Computed values

crystal & symmetry & system & theory & remark & result & expt. \\
\hline
Cs2RbCr3Se6 & Cm & - & PET-OMat-S (machine-learned potential) & - & volume 26.4 Å³/atom & - \\
15R-SiC & R3m & Mo substituting for Si (site 5 of 5), 2.86% Mo & HSE06 & - & calculated widest gap near the Fermi level 1.765 eV; calculated gap between filled and empty levels 1.765 eV; net spin moment of the cell 2 μB; largest spin moment on one atom 1.159 μB & undoped SiC (15R, R3m): band gap 3.0 eV (indirect) \\
HgZn$_3$SeTe$_3$ & R3m & - & PBEsol & - & formation energy -0.36 eV/atom & - \\
SrCaHgP$_2$ & Cmc2$_1$ & (010) face, d$_{slab}$ = 8.3 Å & sX-LDA & - & electron affinity 2.20 eV & - \\
Sr$_2$NF & Fd$\bar{3}$m & (001) face, d$_{slab}$ = 5.3 Å & r2SCAN & - & electron affinity 1.47 eV & - \\
PtCoGe & - & (010)-oriented slab, ca. 9 Å thick, in the ordered crystal's own setting, outermost Co sites occupied by Ir & HSE06 & - & density of states within about 0.2 eV of the Fermi level 0.364 states/eV per atom & - \\
D022 NbPd3 & I4/mmm & Cd substituting for Pd (site 1 of 2), 1 in 27 & r2SCAN & - & lattice constant a 3.920 Å; lattice constant c 8.012 Å; mean distance from the doped site to its 12 nearest neighbours 2.832 Å; change in volume per atom 0.809 % & - \\
Ba$_2$P$_7$I & P2$_1$/m & neutral phosphorus vacancy (site 5 of 5), 40-atom host supercell & r2SCAN & - & net spin moment of the cell 1 μB; largest spin moment on one atom 0.330 μB & - \\
ordered Cs$_{0.5}$Rb$_{0.5}$SbS$_{2}$(100) & C2 & 11.8 Å film & PBEsol & - & ionization potential 4.66 eV & - \\
Sc3Pd2Zn3 & P-62m & (10-10) surface, 17.9 Å film & r2SCAN & - & mean distance to the nearest neighbour 2.703 Å; distance between the film's outermost nuclei 16.32 Å; shortest distance between two atoms 2.655 Å & - \\
ZnHfN2 & I-42d & (110) surface, 6.6 Å film & r2SCAN & - & surface energy 1.82 J/m2 & - \\
La$_5$CoAu$_2$ & Pbam & (100) face, d$_{slab}$ = 4.5 Å & HSE06 & - & work function 2.64 eV & - \\
Ta$_3$W$_2$Mo & P4/mmm & (110) face, d$_{slab}$ = 4.5 Å & PBEsol & - & work function 4.70 eV & - \\
TaNbMo$_2$ & P4/mmm & (110) face, d$_{slab}$ = 9.0 Å & LDA & - & density of states within about 0.2 eV of the Fermi level 0.936 states/eV per atom & - \\
Sc$_3$RhAl$_3$Sn$_2$ & - & (10$\bar{1}$0)-oriented slab, ca. 12 Å thick, in the ordered crystal's own setting, outermost Sc sites occupied by Lu & PBEsol & - & calculated band gap 0.00 eV & - \\
Pd$_2$AuSn$_4$ & C2/m & - & PBEsol+DMFT & - & largest lasting moment of a d shell in the paramagnet 0.000 μB; largest instantaneous moment of a d shell 0.711 μB; mass enhancement of the quasiparticles 1.006 & - \\
AlO & Immm & - & r2SCAN & - & bulk modulus 111 GPa & - \\
Ge$_2$Te & P2$_1$/m & - & r2SCAN+rVV10 & - & volume 27.7 Å³/atom & - \\
Nb$_2$MoGa$_2$ & P4/mbm & (100) face, d$_{slab}$ = 6.7 Å & optB88-vdW & doubtful: it includes the strain energy of another functional's geometry & surface energy 2.35 J/m2 & - \\
BaBi$_2$O$_6$ & P$\bar{3}$1m & (10$\bar{1}$1) face, d$_{slab}$ = 3.7 Å & SevenNet-0+D3(BJ) (machine-learned potential) & - & surface energy 0.76 J/m2 & - \\
GeC & P3m1 & Sb substituting for Ge (site 5 of 5), 20% Sb & MS2 & - & net spin moment of the cell 1 μB; largest spin moment on one atom 0.249 μB & - \\
LiLaSn$_2$ & Cmcm & lutetium replacing lanthanum, with 12.5% lutetium & r2SCAN+SOC & - & density of states within about 0.4 eV of the Fermi level 0.282 states/eV per atom & - \\
Ga$_2$Ti$_2$O$_7$ & P2$_1$/c & - & PBEsol & - & electron effective mass 2.78 m_e & - \\
Cu$_2$SiTe$_3$ & Imm2 & (100) face, d$_{slab}$ = 6.3 Å & HSE06 & - & calculated band gap 0.00 eV & - \\
Ba2MgAsSb & Cmc21 & (100) surface, 4.7 Å film & HSE06 & - & electron affinity 1.36 eV & - \\
Ge$_3$Si$_2$C$_3$ & Fmm2 & neutral antisite carbon on the germanium sublattice (next to 2 Ge and 2 Si), 40 atoms per supercell, pure elements as reference & HSE06 & - & formation energy -1.21 eV & - \\
Hf$_2$CSi & P6$_3$/mmc & (11$\bar{2}$0) face, d$_{slab}$ = 4.9 Å & r2SCAN & - & surface energy 2.35 J/m2 & - \\
La$_3$FeC$_3$ & Cmcm & (100) face, d$_{slab}$ = 8.6 Å & PBEsol & - & magnetic moment 0.26 μB/atom & - \\
Si$_8$Ge$_5$Sn$_3$ & P3m1 & neutral germanium vacancy (site 5 of 5), 64-atom host supercell & r2SCAN & doubtful: the moment doesn't fit the electron count, so bands are partly filled on this k-mesh & net spin moment of the cell 0.667 μB; largest spin moment on one atom 0.197 μB & - \\
Ca3Zn5Ru2O12 & R32 & - & SevenNet-l3i5 (machine-learned potential) & doubtful: the cell and its end members may not have kept one structure & energy of mixing from Ca4RuO6 and Zn4RuO6 in the R-3c structure 8.926 meV/atom & - \\
Ti2PdSi2 & P4/mbm & (100) surface, 9.3 Å film & r2SCAN & - & density of states within about 0.2 eV of the Fermi level 0.759 states/eV per atom & - \\
Y$_4$InS$_2$ & P2$_1$/m & - & HSE06 & - & density of states within about 0.4 eV of the Fermi level 0.497 states/eV per atom & - \\